Within RPBE//r2SCAN+rVV10, the etch step (*O)2SiF2 + CF4(g) → (*O)SiF3 + *OCF3 (CF4 breaking the Si-O back bond) on fluorine-terminated (0001) surface of α-quartz SiO2 (9.7 F atoms per nm²) (cell area 1.44 nm²) (remark: not checked against measurements) is found to have a ΔE_ads prior to reaction (< 0 when bound) of 0.14 eV, a ΔE (separated reactants → product) of 2.81 eV and a reaction energy from separated reactants to product at the most favorable site found of 2.34 eV.
The etch step (*Si)2(*SiH)Si(OH) + HCl(g) → (*Si)2(*SiH)SiCl + H2O(g) (HCl replacing OH) on Si(100)-(2×1) with one OH and one H on each dimer, all OH on the same side of the dimer row (1.18 nm² supercell) was studied in rev-vdW-DF2//r2SCAN+rVV10 (remark: not checked against measurements), where its ΔE_ads before reaction (negative if bound) equals -0.51 eV, its ΔE_rxn (separated reactants → separated products) equals -0.21 eV, its reaction energy from the separated reactants to the adsorbed products, before desorption equals -0.65 eV and its product desorption energy equals 0.44 eV.
Within r2SCAN+rVV10, the etch step (*GeF)(*Si)2SiF + HF(g) → (*GeF)(*Si)SiF2 + *SiH (HF breaking the Si-Si back bond) on Si0.5Ge0.5(100)-(2×1), with one F on each dimer atom (at the Si that starts bonded to F at 1.60, Si at 2.35, Si at 2.36 and Ge at 2.47 Å, whose 2.36 Å bond breaks, 1.22 nm² cell) (remark: not checked against measurements; one random arrangement of the alloy) is found to have a ΔE_ads prior to reaction (< 0 when bound) of -0.59 eV and a ΔE (separated reactants → product) of -0.94 eV.
Within HSE06-D3(BJ)//r2SCAN+rVV10, the reaction H2O(g) → OH* + H* (dissociative adsorption) at the two atoms of one dimer (bare Ge and bare Ge) on Ge(001)-(2×1) with all other surface sites capped by H (2.56 nm² supercell) (remark: not checked against measurements) is found to have an adsorption energy of the reactant before it reacts (negative values mean binding) of -0.55 eV and a reaction energy ΔE, separated reactants → product of -1.28 eV.
The reaction GeH4(g) → GeH3* + H* (dissociative adsorption; GeH3 goes to the Ge atom and H to the Si atom) at the two atoms of one dimer (bare Si and bare Ge) on clean Si0.75Ge0.25(001)-2×1, strained to the lattice of Si (−1.0%) (2.36 nm² cell) was studied in r2SCAN+rVV10 (remark: not checked against measurements; one random arrangement of the alloy), where its adsorption energy of the reactant before it reacts (negative values mean binding) equals -0.49 eV and its reaction energy at the most stable site found, from separated reactants to product equals -2.04 eV.
The reaction O-H* + ZrCp(NMe2)3 → O-Zr(C5H5)(NMe2)2* + HNMe2 (first ligand exchange) on hydroxylated monoclinic HfO2(001), with 7.6 bridging OH per nm² (1.06 nm² cell) was studied in HSE06-D3(BJ)//r2SCAN+rVV10 (remark: not checked against measurements), where its adsorption energy of the reactant before it reacts (negative values mean binding) equals -1.57 eV, its ΔE_rxn from the separated reactants to the separated products equals -2.14 eV, its energy of reaction from isolated reactants to isolated products, at the best site identified equals -2.61 eV and its reaction energy from separated reactants to adsorbed products, before desorption equals -1.82 eV.
Within HSE06-D3(BJ)//r2SCAN+rVV10, the etch step (*N)2(*NH)SiCl + H2O(g) → (*N)2SiCl(OH)···*NH2 (H2O adding across the Si-N back bond (to *NH)) on (0001)-oriented β-Si3N4 covered by NH2 and NH species at respective areal densities of 6.0 and 6.0 per nm² (cell area 1.50 nm²) (remark: not checked against measurements) is found to have a ΔE_ads prior to reaction (< 0 when bound) of -0.39 eV and a reaction energy from separated reactants to product at the most favorable site found of 1.09 eV.